r2SCAN gives Pb substituting for In in Mg5ZnIn2 in C2/m (1 in 8) a length of lattice vector a of 6.277 Å, a unit-cell edge length b of 6.285 Å, a unit-cell edge length c of 9.298 Å, an average nearest-neighbor distance at the 12-coordinate dopant site of 3.208 Å and a relative variation of the volume per atom of 0.961 %.

r2SCAN gives Ni6AuAg3In2 in P3m1 a length of lattice vector a of 4.935 Å and a unit-cell edge length c of 8.962 Å.